DFT results

| compound | space group | functional | colour CIELAB (L*) | colour CIELAB (a*) | colour CIELAB (b*) | colour CIELAB (C*) |
|---|---|---|---|---|---|---|
| Zr6CoBi2 | P-62m | DFT-r2SCAN | 76 | 1 | 5 | 5 |
| IrRh5V2 | Amm2 | DFT-r2SCAN | 88 | -1 | 0.00 | 1 |
| hexagonal Sb2Te | P-3m1 | r²SCAN+rVV10 | 88 | 1 | -3 | 3 |
| IrCo2Sb6 | P-31m | DFT-r2SCAN | 78 | -2 | -5 | 6 |
| CoNiPt | I4mm | DFT-r2SCAN | 87 | -2 | 4 | 4 |
| PdZn2Al | P4/mmm | DFT-r2SCAN | 85 | -1 | 6 | 6 |
| Pd2IrZr3 | Cmmm | DFT-r2SCAN | 76 | 5 | 11 | 12 |
| Ga3FeBa | Pm-3m | DFT-r2SCAN | 77 | 5 | -5 | 7 |
| Pd3ZrGe2 | Pmc2_1 | DFT-r2SCAN | 74 | 0.00 | -1 | 1 |
| ZrNi5B2 | Immm | DFT-r2SCAN | 83 | -1 | 3 | 3 |
| Sc3PtAl3Sn2 | P-62m | DFT-r2SCAN | 75 | 3 | 3 | 5 |
| GaPtZr | P-62c | DFT-r2SCAN | 80 | -5 | 6 | 7 |
| L12 Co3V | - | DFT-r2SCAN | 85 | 3 | 0.00 | 3 |
| Mg2Ir3Ge2 | R-3m | DFT-r2SCAN | 77 | -2 | 0.00 | 2 |
| Ga2Ag5Mg4 | C2/m | DFT-r2SCAN | 87 | 1 | -2 | 3 |
| WIrPt | Imm2 | DFT-r2SCAN | 81 | -1 | -2 | 2 |
| AuPtAgO4 | Imma | DFT-r2SCAN | 58 | 1 | -9 | 9 |
| Ir2B3 | P6_3/mmc | DFT-r2SCAN | 78 | -1 | 2 | 3 |
| Zn2NiCa2 | C2/m | DFT-r2SCAN | 83 | 0.00 | -1 | 1 |
| IrBa4Br4 | C2/m | r²SCAN+rVV10 | 52 | 2 | -7 | 8 |
| RhLaCaGe2 | C2/m | DFT-r2SCAN | 72 | 1 | 0.00 | 1 |
| Cu2Ni | Cmcm | DFT-r2SCAN | 83 | 0.00 | 3 | 3 |
| Sn3InPt4Sr2 | P-4m2 | DFT-r2SCAN | 83 | -6 | 11 | 12 |
| CaNi2P2 | I4/mmm | DFT-r2SCAN | 70 | 4 | -2 | 5 |